Computed values

Task: estimate the r2SCAN+rVV10 result for Ag2 Hg1 Se1 Si1 Te3 [#8].
Answer: RMS atomic displacement (Si, a axis, 298 K) 0.126 angstrom, root mean square displacement (RMSD) of Si along the crystallographic b axis at 298 K 0.116 angstrom, rms displacement of Si along c at 298 K 0.117 angstrom, RMS atomic displacement (Te, a axis, 298 K) 0.152 angstrom, root mean square displacement (RMSD) of Te along the crystallographic b axis at 298 K 0.148 angstrom and rms displacement of Te along c at 298 K 0.143 angstrom

Task: estimate the r2SCAN with HSE06 band edges result for manganese replacing barium in cubic BaF2 (in the growth that favours it most).
Answer: energy of formation for net charge +3 with the electron chemical potential at the VBM -5.83 eV and energy of formation for net charge 0 with the electron chemical potential at the VBM 1.28 eV

Task: estimate the r2SCAN+U result for Cr1 Mn1 O12 V4 [#1].
Answer: net magnetization 0.0 μB per atom

Task: estimate the HSE06 hybrid DFT result for the hydrogen self-interstitial in H2 O3 P1 Rb1 [#14].
Answer: (+/-) transition level above the valence band 4.16 eV and (+/-) transition level below the conduction band 3.94 eV

Task: estimate the r2SCAN meta-GGA result for H1 Pt1 Rh1 V2 [#123].
Answer: main component V_zz of the EFG tensor at Pt -0.42 ×10²¹ V/m² and asymmetry parameter η of the Pt EFG tensor 0.00

Q: What does r2SCAN+rVV10 give for Br6 Ga2 Hg1 [#15]?
A: The main component V_zz of the EFG tensor at Hg is -13.3 ×10²¹ V/m², the asymmetry parameter η of the Hg EFG tensor is 0.07, the magnitude of e²qQ/h at the Hg site is 124 MHz and the highest-frequency Hg NQR line is 62.3 MHz.

Q: What does r2SCAN + SOC give for holes in 51R-SiC [#160]?
A: The S at carrier concentration 1e+18 cm⁻³ and T = 900 K is 743 μV K⁻¹, the S at carrier concentration 1e+19 cm⁻³ and T = 900 K is 545 μV K⁻¹ and the S at carrier concentration 1e+21 cm⁻³ and T = 900 K is 164 μV K⁻¹.

Q: What does r2SCAN meta-GGA give for Au1 Li1 O6 Sr3 [#167]?
A: The main component V_zz of the EFG tensor at Au is -1.32 ×10²¹ V/m², the asymmetry parameter η of the Au EFG tensor is 0.00, the magnitude of e²qQ/h at the Au site is 17.4 MHz and the highest-frequency Au NQR line is 8.71 MHz.

Q: What does r2SCAN meta-GGA give for Ge3 N4 [#220] (at 300 K)?
A: The frequency at 50% cumulative lattice thermal conductivity is 95 cm-1 and the frequency at 90% cumulative lattice thermal conductivity is 255 cm-1.

Q: What does r2SCAN meta-GGA give for Hg2 S3 Zn1 [#36]?
A: The RMS atomic displacement (S, a axis, 298 K) is 0.118 angstrom, the root mean square displacement (RMSD) of S along the crystallographic b axis at 298 K is 0.118 angstrom and the rms displacement of S along c at 298 K is 0.119 angstrom.

Task: estimate the r2SCAN with HSE06 band edges result for As vacancy in HoAsO4 [I41/amd].
Answer: number of unpaired spins in charge state +3 2

Q: What does r2SCAN + SOC give for Cr1 F8 In2 Sr1 [#2]?
A: The Cr orbital magnetic moment (spin quantization axis along [0.18 1 0.15]) is -0.010 μ_B.